DFT results

DFT (PBEsol) predicts that the hexagonal BaTlSb(10-10) surface (space group P63mc) (8.4 Å film) has a mean distance to the nearest neighbour of 3.114 Å, a distance between the film's outermost nuclei of 7.179 Å and a shortest distance between two atoms of 3.016 Å. hybrid DFT (HSE06) gives the orthorhombic SrN6(010) surface (space group Fddd) (8.6 Å film) a mean distance to the nearest neighbour of 1.372 Å, a distance between the film's outermost nuclei of 7.066 Å and a shortest distance between two atoms of 1.156 Å. DFT (r2SCAN) gives the tetragonal YHfSb(100) surface (space group P4/nmm) (8.5 Å film) a mean distance to the nearest neighbour of 3.050 Å, a distance between the film's outermost nuclei of 6.666 Å and a shortest distance between two atoms of 2.999 Å. DFT (r2SCAN) gives the tetragonal Ga4NPAs2(100) surface (space group I-42m) (5.3 Å film) a mean distance to the nearest neighbour of 2.143 Å, a distance between the film's outermost nuclei of 4.806 Å and a shortest distance between two atoms of 1.945 Å. DFT (r2SCAN) predicts that the tetragonal La2IrPd(110) surface (space group P4/mmm) (5.0 Å film) has a mean distance to the nearest neighbour of 2.815 Å, a distance between the film's outermost nuclei of 2.694 Å and a shortest distance between two atoms of 2.790 Å. DFT (r2SCAN) gives the tetragonal Pd4Au3Sn(100) surface (space group I4/mmm) (8.4 Å film) a mean distance to the nearest neighbour of 2.737 Å, a distance between the film's outermost nuclei of 6.606 Å and a shortest distance between two atoms of 2.655 Å. DFT (r2SCAN) gives the cubic Pd2AuZn(110) surface (space group Fm-3m) (6.6 Å film) a mean distance to the nearest neighbour of 2.658 Å, a distance between the film's outermost nuclei of 4.736 Å and a shortest distance between two atoms of 2.639 Å. DFT (PBEsol) gives a (100)-oriented film of Ba2As (about 10 Å thick, with La for the outermost Ba) a mean distance to the nearest neighbour of 3.173 Å, a height between the outermost atoms of 7.782 Å and a distance from a replaced site to the nearest atom of the rest of the film of 3.016 Å.